Relaxed structures from a DFT study of the reaction O-AlCl(OH)* + H2O → O-Al(OH)2* + HCl (co-reactant's ligand exchange; following O-H* + AlCl3 → O-AlCl2* + HCl and then O-AlCl2* + H2O → O-AlCl(OH)* + HCl; the grafted Al is bonded to one O and one OH of the surface) on α-cristobalite SiO2(101) with 4.9 single silanols per nm²

They can include metastable forms, forms that only their symmetry keeps from distorting, and reference structures, such as a clean host or a free molecule. Many lattices were held, and may come from another functional. Learned potentials proposed many of the starting structures, and made any amorphous part.

A slab (1 Al, 1 Cl, 16 H, 65 O and 32 Si atoms), relaxed in r2SCAN+rVV10 with the first 40 atoms held:
115
Lattice="12.8567 0 0 -2.0524 12.6918 0 0 0 22.5" pbc="T T F"
H 7.08 2.814 6
H 3.353 5.987 6
H -0.375 9.16 6
H 8.755 12.333 6
H 1.73 0.184 6.474
H 10.859 3.357 6.474
H 7.132 6.53 6.474
H 3.405 9.703 6.474
O 5.86 1.102 7.332
O 2.133 4.275 7.332
O 11.262 7.448 7.332
O 7.535 10.621 7.332
Si 6.589 2.542 7.355
Si 2.862 5.715 7.355
Si -0.866 8.888 7.355
Si 8.264 12.061 7.355
Si 2.254 0.294 7.843
O 9.266 0.518 7.774
Si 11.383 3.467 7.843
O 5.539 3.691 7.774
Si 7.656 6.64 7.843
O 1.812 6.864 7.774
Si 3.929 9.813 7.843
O 10.942 10.037 7.774
O 0 2.816 7.898
O 9.129 5.989 7.898
O 5.402 9.162 7.898
O 1.675 12.335 7.898
Si 5.232 0.017 8.345
O 2.383 1.84 8.29
Si 1.505 3.19 8.345
O 11.512 5.013 8.29
Si 10.634 6.363 8.345
O 7.785 8.186 8.29
Si 6.907 9.536 8.345
O 4.058 11.358 8.29
O 7.806 2.577 8.414
O 4.078 5.75 8.414
O 0.351 8.923 8.414
O 9.48 12.096 8.414
Si 1.645 8.062 8.845
Si 9.107 1.72 8.856
O 10.408 2.674 8.867
Si 5.378 4.896 8.86
O 6.682 5.848 8.865
O 2.954 9.014 8.869
Si 10.784 11.238 8.854
O -0.775 12.198 8.863
O 5.235 0.669 9.822
O 1.538 3.833 9.822
O 10.648 7.007 9.823
O 6.954 10.156 9.834
O 1.391 7.444 10.313
O 8.922 1.151 10.365
O 5.185 4.374 10.379
O 10.617 10.655 10.35
O 0.067 2.17 11.222
O 9.209 5.334 11.242
O 1.735 11.684 11.224
Si 4.545 0.418 11.258
Si 0.859 3.584 11.259
Si 9.987 6.759 11.269
O 5.495 8.486 11.251
Si 6.309 9.884 11.28
O 3.56 1.628 11.64
O -0.166 4.789 11.581
O 8.966 7.961 11.617
O 5.272 11.097 11.593
Si 1.899 7.657 11.831
Si 9.409 1.365 11.9
Si 5.64 4.562 11.926
Si -1.758 10.875 11.885
O 3.37 7.006 11.998
O 10.877 0.767 12.163
O 7.119 3.961 12.152
O 2.067 9.222 12.165
O -0.294 10.256 12.153
O -1.646 12.448 12.237
O 9.473 2.922 12.303
O 5.752 0.422 12.357
Si 12.437 1.131 12.376
O 2.004 3.601 12.398
Si 8.668 4.322 12.394
O 5.733 6.116 12.388
O 11.153 6.775 12.388
Si 4.869 7.48 12.356
O 7.437 9.91 12.431
Si 1.267 10.617 12.374
Si -0.394 5.899 12.742
Si 5.028 12.274 12.65
O 8.354 0.537 12.838
Si 3.324 2.75 12.801
O 0.882 6.893 12.831
Si 8.794 9.077 12.79
O 10.023 10.124 12.824
O 4.602 3.746 12.854
O 4.949 8.346 13.743
O -0.169 1.817 13.832
O 8.88 5.023 13.848
O 1.654 11.224 13.794
O 4.606 11.481 14.091
H 0.738 1.758 14.174
O 2.974 2.088 14.225
H 9.79 5.049 14.18
O -0.744 5.164 14.151
O 8.662 8.386 14.241
H 5.01 10.599 14.213
H -0.377 4.284 14.301
H 8.498 7.437 14.275
H 4.495 8.039 14.534
H 3.632 1.518 14.701
Al 2.883 11.554 14.934
O 4.75 0.492 15.454
H 5.169 0.845 16.24
Cl 3.234 10.017 16.354

A slab (1 Al, 1 Cl, 16 H, 65 O and 32 Si atoms), relaxed in r2SCAN+rVV10 with the first 40 atoms held:
115
Lattice="12.8567 0 0 -2.0524 12.6918 0 0 0 22.5" pbc="T T F"
H 7.08 2.814 6
H 3.353 5.987 6
H -0.375 9.16 6
H 8.755 12.333 6
H 1.73 0.184 6.474
H 10.859 3.357 6.474
H 7.132 6.53 6.474
H 3.405 9.703 6.474
O 5.86 1.102 7.332
O 2.133 4.275 7.332
O 11.262 7.448 7.332
O 7.535 10.621 7.332
Si 6.589 2.542 7.355
Si 2.862 5.715 7.355
Si -0.866 8.888 7.355
Si 8.264 12.061 7.355
Si 2.254 0.294 7.843
O 9.266 0.518 7.774
Si 11.383 3.467 7.843
O 5.539 3.691 7.774
Si 7.656 6.64 7.843
O 1.812 6.864 7.774
Si 3.929 9.813 7.843
O 10.942 10.037 7.774
O 0 2.816 7.898
O 9.129 5.989 7.898
O 5.402 9.162 7.898
O 1.675 12.335 7.898
Si 5.232 0.017 8.345
O 2.383 1.84 8.29
Si 1.505 3.19 8.345
O 11.512 5.013 8.29
Si 10.634 6.363 8.345
O 7.785 8.186 8.29
Si 6.907 9.536 8.345
O 4.058 11.358 8.29
O 7.806 2.577 8.414
O 4.078 5.75 8.414
O 0.351 8.923 8.414
O 9.48 12.096 8.414
Si 1.65 8.063 8.85
Si 9.106 1.719 8.856
O 10.408 2.674 8.867
Si 5.379 4.895 8.856
O 6.681 5.85 8.864
O 2.953 9.02 8.866
Si 10.783 11.237 8.856
O -0.776 12.197 8.864
O 5.221 0.672 9.821
O 1.518 3.835 9.821
O 10.649 7.007 9.823
O 6.94 10.192 9.818
O 1.449 7.456 10.331
O 8.921 1.145 10.363
O 5.195 4.348 10.366
O 10.609 10.65 10.352
O 9.192 5.351 11.249
O 5.459 8.519 11.193
Si 6.26 9.923 11.246
O 1.673 11.745 11.249
Si 4.515 0.461 11.256
O 0.042 2.198 11.252
Si 0.835 3.614 11.262
Si 9.974 6.772 11.264
O 3.554 1.698 11.619
O -0.182 4.832 11.572
O 8.951 7.982 11.588
O 5.223 11.127 11.575
Si 9.393 1.365 11.901
Si 5.649 4.571 11.908
Si 1.92 7.711 11.86
Si 11.073 10.876 11.894
O 3.395 7.103 12.115
O 10.858 0.769 12.185
O 7.118 3.958 12.172
O 2.051 9.285 12.161
O -0.322 10.269 12.187
O -1.68 12.45 12.231
O 9.471 2.925 12.287
O 5.778 6.139 12.295
O 5.722 0.459 12.356
Si 12.419 1.142 12.394
O 1.985 3.656 12.394
Si 8.668 4.324 12.398
O 11.129 6.807 12.396
Si 4.93 7.509 12.357
O 7.397 9.959 12.392
Si 1.235 10.664 12.398
Si 4.988 12.296 12.647
Si -0.4 5.944 12.734
Si 8.731 9.1 12.744
O 8.326 0.545 12.834
Si 3.309 2.809 12.792
O 0.87 6.942 12.824
O 9.992 10.106 12.827
O 4.587 3.806 12.85
O 5.141 8.283 13.784
O 1.62 11.267 13.82
O -0.173 1.802 13.856
O 8.921 5.009 13.854
O -0.754 5.214 14.147
O 4.553 11.504 14.083
H 0.743 1.767 14.176
O 2.95 2.136 14.207
H 9.834 4.971 14.178
H 6.005 8.161 14.202
O 8.381 8.381 14.161
H 4.932 10.615 14.221
H 8.768 7.514 14.332
H -0.306 4.386 14.353
H 3.628 1.584 14.686
Al 2.84 11.649 14.957
O 4.759 0.623 15.386
H 5.124 0.962 16.204
Cl 3.177 10.262 16.506

A slab (1 Al, 1 Cl, 16 H, 65 O and 32 Si atoms), relaxed in r2SCAN+rVV10 with the first 40 atoms held:
115
Lattice="12.8567 0 0 -2.0524 12.6918 0 0 0 22.5" pbc="T T F"
H 7.08 2.814 6
H 3.353 5.987 6
H -0.375 9.16 6
H 8.755 12.333 6
H 1.73 0.184 6.474
H 10.859 3.357 6.474
H 7.132 6.53 6.474
H 3.405 9.703 6.474
O 5.86 1.102 7.332
O 2.133 4.275 7.332
O 11.262 7.448 7.332
O 7.535 10.621 7.332
Si 6.589 2.542 7.355
Si 2.862 5.715 7.355
Si -0.866 8.888 7.355
Si 8.264 12.061 7.355
Si 2.254 0.294 7.843
O 9.266 0.518 7.774
Si 11.383 3.467 7.843
O 5.539 3.691 7.774
Si 7.656 6.64 7.843
O 1.812 6.864 7.774
Si 3.929 9.813 7.843
O 10.942 10.037 7.774
O 0 2.816 7.898
O 9.129 5.989 7.898
O 5.402 9.162 7.898
O 1.675 12.335 7.898
Si 5.232 0.017 8.345
O 2.383 1.84 8.29
Si 1.505 3.19 8.345
O 11.512 5.013 8.29
Si 10.634 6.363 8.345
O 7.785 8.186 8.29
Si 6.907 9.536 8.345
O 4.058 11.358 8.29
O 7.806 2.577 8.414
O 4.078 5.75 8.414
O 0.351 8.923 8.414
O 9.48 12.096 8.414
Si 1.645 8.062 8.846
Si 9.106 1.72 8.854
O 10.409 2.674 8.867
Si 5.377 4.896 8.86
O 6.683 5.846 8.864
O 2.953 9.016 8.868
Si 10.784 11.238 8.853
O -0.775 12.198 8.863
O 5.239 0.666 9.827
O 1.538 3.836 9.82
O 10.636 7.003 9.826
O 6.964 10.154 9.832
O 1.4 7.441 10.315
O 8.917 1.145 10.359
O 5.179 4.374 10.379
O 10.619 10.661 10.351
O 0.057 2.18 11.215
O 5.498 8.466 11.225
O 1.717 11.689 11.21
Si 4.548 0.41 11.261
Si 0.853 3.592 11.254
O 9.207 5.341 11.268
Si 9.982 6.766 11.281
Si 6.298 9.869 11.266
O -0.165 4.8 11.579
O 8.967 7.974 11.631
O 5.262 11.091 11.556
O 3.569 1.625 11.652
Si 1.904 7.659 11.834
Si 9.404 1.358 11.892
Si 5.643 4.57 11.924
Si 11.094 10.89 11.886
O 3.374 7.02 12.022
O 7.114 3.949 12.141
O 10.874 0.76 12.15
O 2.063 9.229 12.155
O -0.303 10.264 12.165
O -1.642 12.463 12.234
O 9.468 2.914 12.293
O 5.744 0.393 12.374
Si 12.428 1.14 12.367
O 2.001 3.6 12.392
Si 8.66 4.312 12.403
O 5.742 6.121 12.379
O 11.156 6.785 12.391
Si 4.877 7.49 12.374
O 7.417 9.909 12.429
Si 1.261 10.621 12.362
Si 5.032 12.252 12.633
Si -0.393 5.906 12.745
O 8.353 0.52 12.825
Si 3.327 2.764 12.789
O 0.881 6.904 12.833
Si 8.788 9.1 12.793
O 10.012 10.15 12.824
O 4.602 3.753 12.856
O -0.191 1.833 13.823
O 5.016 8.32 13.759
O 1.675 11.237 13.775
O 8.845 4.982 13.871
O 4.657 11.422 14.066
H 0.709 1.771 14.178
O 2.947 2.112 14.222
H 9.75 5.077 14.199
O -0.729 5.167 14.154
H 5.179 10.609 14.211
H -0.399 4.268 14.278
O 8.696 8.443 14.264
H 8.237 7.603 14.359
H 4.295 8.498 14.4
H 3.564 1.551 14.716
Al 2.96 11.184 14.906
O 3.38 9.617 15.498
Cl 4.842 0.15 16.216
H 3.033 9.244 16.309

A slab (1 Al, 1 Cl, 16 H, 65 O and 32 Si atoms), relaxed in r2SCAN+rVV10 with the first 40 atoms held:
115
Lattice="12.8567 0 0 -2.0524 12.6918 0 0 0 22.5" pbc="T T F"
H 7.08 2.814 6
H 3.353 5.987 6
H -0.375 9.16 6
H 8.755 12.333 6
H 1.73 0.184 6.474
H 10.859 3.357 6.474
H 7.132 6.53 6.474
H 3.405 9.703 6.474
O 5.86 1.102 7.332
O 2.133 4.275 7.332
O 11.262 7.448 7.332
O 7.535 10.621 7.332
Si 6.589 2.542 7.355
Si 2.862 5.715 7.355
Si -0.866 8.888 7.355
Si 8.264 12.061 7.355
Si 2.254 0.294 7.843
O 9.266 0.518 7.774
Si 11.383 3.467 7.843
O 5.539 3.691 7.774
Si 7.656 6.64 7.843
O 1.812 6.864 7.774
Si 3.929 9.813 7.843
O 10.942 10.037 7.774
O 0 2.816 7.898
O 9.129 5.989 7.898
O 5.402 9.162 7.898
O 1.675 12.335 7.898
Si 5.232 0.017 8.345
O 2.383 1.84 8.29
Si 1.505 3.19 8.345
O 11.512 5.013 8.29
Si 10.634 6.363 8.345
O 7.785 8.186 8.29
Si 6.907 9.536 8.345
O 4.058 11.358 8.29
O 7.806 2.577 8.414
O 4.078 5.75 8.414
O 0.351 8.923 8.414
O 9.48 12.096 8.414
Si 1.645 8.062 8.846
Si 9.107 1.72 8.855
O 10.408 2.675 8.868
Si 5.377 4.895 8.859
O 6.682 5.848 8.865
O 2.954 9.014 8.869
Si 10.784 11.237 8.854
O -0.775 12.198 8.864
O 5.237 0.672 9.821
O 1.536 3.835 9.821
O 10.646 7.007 9.823
O 6.951 10.157 9.835
O 1.396 7.445 10.314
O 10.62 10.652 10.349
O 8.927 1.149 10.364
O 5.182 4.365 10.374
O 0.068 2.177 11.227
O 1.743 11.685 11.223
Si 4.549 0.421 11.257
Si 0.862 3.59 11.261
O 9.211 5.34 11.252
Si 9.989 6.764 11.273
O 5.501 8.486 11.259
Si 6.312 9.886 11.285
O 3.561 1.628 11.642
O -0.16 4.797 11.587
O 8.97 7.968 11.621
O 5.277 11.099 11.604
Si 1.908 7.658 11.831
Si 9.419 1.367 11.896
Si 5.646 4.551 11.918
Si -1.748 10.877 11.881
O 3.377 7.003 11.999
O 7.124 3.945 12.136
O -0.285 10.256 12.149
O 10.885 0.764 12.162
O 2.079 9.223 12.161
O -1.634 12.451 12.224
O 9.487 2.925 12.294
O 5.756 0.428 12.357
Si 12.445 1.131 12.376
O 2.011 3.607 12.396
Si 8.669 4.316 12.392
O 5.745 6.106 12.372
O 11.158 6.783 12.388
Si 4.878 7.47 12.356
O 7.444 9.915 12.432
Si 1.277 10.616 12.371
Si -0.389 5.909 12.746
Si 5.034 12.285 12.652
O 8.362 0.545 12.837
Si 3.327 2.752 12.801
O 0.889 6.901 12.833
Si 8.804 9.087 12.792
O 10.033 10.132 12.825
O 4.61 3.742 12.854
O -0.159 1.802 13.838
O 4.97 8.312 13.755
O 1.662 11.224 13.792
O 8.858 5.003 13.855
O 4.613 11.517 14.106
H 0.751 1.751 14.173
O 2.97 2.094 14.225
H 9.765 5.056 14.19
O -0.74 5.185 14.159
O 8.692 8.405 14.25
H -0.35 4.32 14.331
H 8.415 7.485 14.299
H 5.055 10.664 14.278
H 4.482 8.018 14.531
H 3.623 1.522 14.706
Al 2.882 11.563 14.937
O 4.726 0.493 15.472
H 5.147 0.847 16.256
Cl 3.261 10.025 16.35

A slab (1 Al, 1 Cl, 18 H, 66 O and 32 Si atoms), relaxed in r2SCAN+rVV10 with the first 40 atoms held:
118
Lattice="12.8567 0 0 -2.0524 12.6918 0 0 0 25" pbc="T T F"
H 7.08 2.814 6
H 3.353 5.987 6
H -0.375 9.16 6
H 8.755 12.333 6
H 1.73 0.184 6.474
H 10.859 3.357 6.474
H 7.132 6.53 6.474
H 3.405 9.703 6.474
O 5.86 1.102 7.332
O 2.133 4.275 7.332
O 11.262 7.448 7.332
O 7.535 10.621 7.332
Si 6.589 2.542 7.355
Si 2.862 5.715 7.355
Si -0.866 8.888 7.355
Si 8.264 12.061 7.355
Si 2.254 0.294 7.843
O 9.266 0.518 7.774
Si 11.383 3.467 7.843
O 5.539 3.691 7.774
Si 7.656 6.64 7.843
O 1.812 6.864 7.774
Si 3.929 9.813 7.843
O 10.942 10.037 7.774
O 0 2.816 7.898
O 9.129 5.989 7.898
O 5.402 9.162 7.898
O 1.675 12.335 7.898
Si 5.232 0.017 8.345
O 2.383 1.84 8.29
Si 1.505 3.19 8.345
O 11.512 5.013 8.29
Si 10.634 6.363 8.345
O 7.785 8.186 8.29
Si 6.907 9.536 8.345
O 4.058 11.358 8.29
O 7.806 2.577 8.414
O 4.078 5.75 8.414
O 0.351 8.923 8.414
O 9.48 12.096 8.414
Si 1.647 8.062 8.846
Si 9.107 1.719 8.855
O 10.408 2.675 8.867
Si 5.377 4.894 8.855
O 6.682 5.848 8.865
O 2.954 9.015 8.868
Si 10.785 11.238 8.853
O -0.775 12.199 8.864
O 5.236 0.689 9.811
O 1.542 3.833 9.822
O 10.634 7 9.83
O 6.931 10.172 9.83
O 1.415 7.444 10.318
O 8.929 1.133 10.357
O 5.18 4.345 10.362
O 10.628 10.655 10.35
O 0.062 2.178 11.221
O 1.783 11.684 11.219
Si 4.565 0.432 11.253
Si 0.861 3.587 11.258
O 9.211 5.354 11.295
Si 9.996 6.773 11.294
O 5.529 8.481 11.262
Si 6.305 9.901 11.287
O 3.552 1.622 11.639
O -0.155 4.799 11.582
O 5.258 11.093 11.638
O 8.991 7.986 11.652
Si 1.933 7.657 11.833
Si 9.421 1.352 11.889
Si 5.662 4.53 11.899
Si -1.718 10.882 11.875
O 3.403 7.005 12.014
O 7.132 3.902 12.113
O -0.252 10.267 12.132
O 10.889 0.744 12.153
O 2.103 9.22 12.167
O -1.616 12.457 12.222
O 5.779 0.477 12.337
O 9.507 2.914 12.266
O 5.778 6.086 12.331
Si 12.444 1.126 12.366
O 2.004 3.595 12.402
Si 8.669 4.293 12.401
O 11.18 6.787 12.395
Si 4.915 7.451 12.353
O 7.461 9.949 12.41
Si 1.312 10.62 12.369
Si -0.369 5.907 12.746
Si 5.021 12.291 12.681
O 8.368 0.543 12.84
Si 3.331 2.753 12.792
O 4.617 3.738 12.843
O 0.911 6.899 12.832
Si 8.815 9.131 12.796
O 10.076 10.134 12.834
O -0.167 1.801 13.832
O 5.072 8.237 13.774
O 1.685 11.225 13.788
O 8.809 4.915 13.891
O 4.576 11.608 14.147
H 0.746 1.757 14.158
O 3.005 2.101 14.232
H 9.699 5.111 14.211
O -0.689 5.173 14.162
H -0.383 4.264 14.269
O 8.683 8.511 14.283
H 5.028 10.785 14.398
H 7.934 7.932 14.453
H 4.442 8.106 14.491
H 3.712 1.586 14.696
Al 2.727 11.63 15.086
H 5.762 1.106 15.324
O 4.934 0.643 15.461
Cl 3.486 9.92 16.233
O 1.184 11.753 16.382
H 1.33 12.535 16.932
H 1.098 10.989 16.966

A slab (1 Al, 1 Cl, 18 H, 66 O and 32 Si atoms), relaxed in r2SCAN+rVV10 with the first 40 atoms held:
118
Lattice="12.8567 0 0 -2.0524 12.6918 0 0 0 25" pbc="T T F"
H 7.08 2.814 6
H 3.353 5.987 6
H -0.375 9.16 6
H 8.755 12.333 6
H 1.73 0.184 6.474
H 10.859 3.357 6.474
H 7.132 6.53 6.474
H 3.405 9.703 6.474
O 5.86 1.102 7.332
O 2.133 4.275 7.332
O 11.262 7.448 7.332
O 7.535 10.621 7.332
Si 6.589 2.542 7.355
Si 2.862 5.715 7.355
Si -0.866 8.888 7.355
Si 8.264 12.061 7.355
Si 2.254 0.294 7.843
O 9.266 0.518 7.774
Si 11.383 3.467 7.843
O 5.539 3.691 7.774
Si 7.656 6.64 7.843
O 1.812 6.864 7.774
Si 3.929 9.813 7.843
O 10.942 10.037 7.774
O 0 2.816 7.898
O 9.129 5.989 7.898
O 5.402 9.162 7.898
O 1.675 12.335 7.898
Si 5.232 0.017 8.345
O 2.383 1.84 8.29
Si 1.505 3.19 8.345
O 11.512 5.013 8.29
Si 10.634 6.363 8.345
O 7.785 8.186 8.29
Si 6.907 9.536 8.345
O 4.058 11.358 8.29
O 7.806 2.577 8.414
O 4.078 5.75 8.414
O 0.351 8.923 8.414
O 9.48 12.096 8.414
Si 9.109 1.721 8.848
Si 1.644 8.061 8.843
O 10.409 2.677 8.867
Si 5.376 4.893 8.858
O 6.68 5.848 8.866
O 2.953 9.015 8.87
Si 10.785 11.238 8.855
O -0.773 12.198 8.863
O 5.251 0.679 9.819
O 1.553 3.849 9.814
O 10.64 6.997 9.832
O 6.914 10.144 9.842
O 8.946 1.129 10.347
O 1.382 7.442 10.307
O 5.174 4.33 10.359
O 10.636 10.664 10.357
O 0.107 2.177 11.205
O 1.8 11.664 11.218
Si 4.574 0.416 11.254
Si 0.89 3.594 11.255
O 9.206 5.4 11.335
Si 10.023 6.796 11.31
Si 6.326 9.915 11.323
O 5.55 8.504 11.407
O -0.137 4.789 11.596
O 3.554 1.592 11.65
O 9.053 8.032 11.672
O 5.293 11.131 11.652
Si 1.951 7.626 11.806
Si 9.471 1.389 11.859
Si 5.679 4.502 11.892
O 3.419 6.97 11.904
Si -1.704 10.896 11.88
O 10.927 0.759 12.128
O 7.152 3.866 12.06
O -0.241 10.259 12.132
O 9.566 2.953 12.206
O 2.121 9.192 12.154
O -1.574 12.469 12.222
O 5.789 6.055 12.33
Si 1.325 10.585 12.345
O 5.768 0.441 12.369
Si 12.481 1.138 12.356
O 2.045 3.605 12.386
Si 8.673 4.294 12.397
O 11.217 6.791 12.402
Si 4.893 7.398 12.403
O 7.509 10.018 12.413
Si 5.085 12.349 12.673
O 8.405 0.617 12.825
Si 3.347 2.737 12.795
O 4.653 3.69 12.846
Si -0.34 5.9 12.76
O 0.947 6.885 12.834
Si 8.835 9.161 12.814
O 10.099 10.17 12.859
O -0.145 1.828 13.815
O 1.72 11.167 13.786
O 8.748 4.829 13.918
O 4.726 7.995 13.904
H 0.763 1.79 14.156
O 2.968 2.09 14.225
O -0.636 5.181 14.185
H 9.573 5.203 14.246
O 8.614 8.434 14.235
O 4.702 11.716 14.179
H -0.404 4.248 14.269
H 5.479 8.368 14.391
H 3.583 1.513 14.729
H 5.398 11.136 14.701
Al 2.979 11.632 14.822
H 8.08 8.892 14.899
H 2.97 9.301 15.454
O 4.65 0.392 15.635
O 3.306 10.123 15.848
Cl 6.209 9.986 15.863
H 4.3 9.952 16.028
H 5.252 0.881 16.197

A slab (1 Al, 1 Cl, 18 H, 66 O and 32 Si atoms), relaxed in r2SCAN+rVV10 with the first 40 atoms held:
118
Lattice="12.8567 0 0 -2.0524 12.6918 0 0 0 25" pbc="T T F"
H 7.08 2.814 6
H 3.353 5.987 6
H -0.375 9.16 6
H 8.755 12.333 6
H 1.73 0.184 6.474
H 10.859 3.357 6.474
H 7.132 6.53 6.474
H 3.405 9.703 6.474
O 5.86 1.102 7.332
O 2.133 4.275 7.332
O 11.262 7.448 7.332
O 7.535 10.621 7.332
Si 6.589 2.542 7.355
Si 2.862 5.715 7.355
Si -0.866 8.888 7.355
Si 8.264 12.061 7.355
Si 2.254 0.294 7.843
O 9.266 0.518 7.774
Si 11.383 3.467 7.843
O 5.539 3.691 7.774
Si 7.656 6.64 7.843
O 1.812 6.864 7.774
Si 3.929 9.813 7.843
O 10.942 10.037 7.774
O 0 2.816 7.898
O 9.129 5.989 7.898
O 5.402 9.162 7.898
O 1.675 12.335 7.898
Si 5.232 0.017 8.345
O 2.383 1.84 8.29
Si 1.505 3.19 8.345
O 11.512 5.013 8.29
Si 10.634 6.363 8.345
O 7.785 8.186 8.29
Si 6.907 9.536 8.345
O 4.058 11.358 8.29
O 7.806 2.577 8.414
O 4.078 5.75 8.414
O 0.351 8.923 8.414
O 9.48 12.096 8.414
Si 1.644 8.061 8.845
Si 9.109 1.722 8.852
O 10.41 2.676 8.867
Si 5.377 4.894 8.858
O 6.681 5.849 8.865
O 2.952 9.014 8.87
Si 10.784 11.237 8.856
O -0.774 12.198 8.864
O 5.236 0.676 9.82
O 1.54 3.845 9.815
O 10.671 7.015 9.816
O 6.908 10.136 9.85
O 1.38 7.444 10.311
O 8.939 1.157 10.362
O 5.192 4.337 10.365
O 10.622 10.665 10.357
O 0.098 2.165 11.216
O 9.188 5.371 11.215
O 1.765 11.676 11.229
Si 4.553 0.423 11.255
Si 0.869 3.591 11.252
Si 9.994 6.779 11.255
Si 6.304 9.906 11.328
O 5.478 8.52 11.379
O 3.544 1.613 11.645
O -0.171 4.781 11.58
O 8.994 7.999 11.582
O 5.304 11.145 11.67
Si 1.914 7.634 11.823
Si 9.441 1.405 11.884
Si 5.662 4.536 11.906
Si -1.745 10.878 11.892
O 3.377 6.974 11.958
O 7.142 3.93 12.133
O -0.276 10.261 12.149
O 10.899 0.785 12.16
O 2.077 9.201 12.171
O 9.537 2.97 12.253
O 5.763 6.092 12.331
O -1.633 12.448 12.254
O 5.749 0.446 12.364
Si 12.46 1.139 12.377
O 2.023 3.626 12.381
Si 8.682 4.338 12.363
O 11.15 6.77 12.385
Si 4.857 7.431 12.417
O 7.472 9.935 12.44
Si 1.288 10.6 12.361
Si -0.395 5.895 12.737
Si 5.058 12.35 12.698
O 8.371 0.635 12.842
Si 3.327 2.757 12.79
O 4.629 3.717 12.845
O 0.885 6.885 12.827
Si 8.814 9.08 12.784
O 10.055 10.116 12.842
O -0.143 1.839 13.827
O 8.896 5.036 13.822
O 1.677 11.193 13.798
O 4.73 8.031 13.912
H 0.77 1.8 14.156
O 2.939 2.115 14.217
H 9.805 5.032 14.158
O -0.741 5.162 14.15
H 8.618 7.366 14.211
O 8.655 8.33 14.203
O 4.649 11.724 14.192
H -0.391 4.271 14.282
H 5.456 8.456 14.4
H 3.562 1.546 14.73
H 5.331 11.125 14.764
Al 2.929 11.686 14.836
O 4.607 0.486 15.585
H 2.792 9.438 15.712
Cl 6.044 10.035 15.937
O 3.211 10.27 15.974
H 4.228 10.063 16.121
H 5.193 0.957 16.179

A slab (1 Al, 1 Cl, 18 H, 66 O and 32 Si atoms), relaxed in r2SCAN+rVV10 with the first 40 atoms held:
118
Lattice="12.8567 0 0 -2.0524 12.6918 0 0 0 25" pbc="T T F"
H 7.08 2.814 6
H 3.353 5.987 6
H -0.375 9.16 6
H 8.755 12.333 6
H 1.73 0.184 6.474
H 10.859 3.357 6.474
H 7.132 6.53 6.474
H 3.405 9.703 6.474
O 5.86 1.102 7.332
O 2.133 4.275 7.332
O 11.262 7.448 7.332
O 7.535 10.621 7.332
Si 6.589 2.542 7.355
Si 2.862 5.715 7.355
Si -0.866 8.888 7.355
Si 8.264 12.061 7.355
Si 2.254 0.294 7.843
O 9.266 0.518 7.774
Si 11.383 3.467 7.843
O 5.539 3.691 7.774
Si 7.656 6.64 7.843
O 1.812 6.864 7.774
Si 3.929 9.813 7.843
O 10.942 10.037 7.774
O 0 2.816 7.898
O 9.129 5.989 7.898
O 5.402 9.162 7.898
O 1.675 12.335 7.898
Si 5.232 0.017 8.345
O 2.383 1.84 8.29
Si 1.505 3.19 8.345
O 11.512 5.013 8.29
Si 10.634 6.363 8.345
O 7.785 8.186 8.29
Si 6.907 9.536 8.345
O 4.058 11.358 8.29
O 7.806 2.577 8.414
O 4.078 5.75 8.414
O 0.351 8.923 8.414
O 9.48 12.096 8.414
Si 1.644 8.062 8.846
Si 9.106 1.718 8.858
O 10.409 2.672 8.869
Si 5.378 4.898 8.862
O 6.686 5.846 8.864
O 2.952 9.015 8.867
Si 10.783 11.237 8.854
O -0.775 12.198 8.864
O 5.233 0.66 9.828
O 1.532 3.827 9.824
O 10.645 7.001 9.825
O 6.974 10.169 9.825
O 1.391 7.454 10.317
O 10.61 10.655 10.348
O 8.911 1.149 10.367
O 5.184 4.4 10.389
O 0.048 2.17 11.224
O 5.485 8.47 11.167
O 1.699 11.699 11.235
Si 4.539 0.417 11.262
Si 0.847 3.581 11.26
O 9.229 5.311 11.253
Si 9.988 6.747 11.273
Si 6.304 9.864 11.251
O 3.58 1.648 11.646
O -0.172 4.791 11.582
O 8.956 7.94 11.618
O 5.257 11.07 11.559
Si 1.9 7.67 11.835
Si 9.382 1.343 11.909
Si 5.633 4.595 11.939
Si 11.075 10.873 11.887
O 3.376 7.035 11.996
O 10.858 0.758 12.167
O 7.107 3.984 12.163
O 2.049 9.238 12.173
O -0.32 10.253 12.165
O -1.667 12.445 12.241
O 9.433 2.895 12.329
Si 4.876 7.517 12.335
O 5.741 0.38 12.368
Si 12.417 1.13 12.377
O 1.989 3.594 12.401
Si 8.662 4.315 12.407
O 5.731 6.147 12.414
O 11.156 6.781 12.39
O 7.416 9.882 12.416
Si 1.238 10.625 12.381
Si 5.015 12.219 12.642
Si -0.391 5.903 12.743
O 8.336 0.488 12.84
Si 3.324 2.77 12.803
O 0.885 6.896 12.83
Si 8.776 9.061 12.786
O 9.997 10.118 12.818
O 4.588 3.781 12.86
O 4.967 8.47 13.657
O -0.19 1.816 13.834
O 1.612 11.232 13.81
O 8.878 5.019 13.859
H 4.863 10.401 14.012
O 4.581 11.351 14.049
H 0.718 1.763 14.171
O 2.985 2.102 14.229
H 9.789 5.06 14.185
O -0.736 5.171 14.155
O 8.659 8.379 14.242
H -0.374 4.289 14.301
H 8.454 7.439 14.292
H 4.999 8.154 14.587
H 3.673 1.558 14.688
Al 2.896 11.596 14.878
O 4.865 0.554 15.356
H 5.346 0.907 16.105
O 3.076 10.419 16.168
H 4.042 9.487 16.426
H 2.288 10.091 16.61
Cl 5.022 8.476 16.673
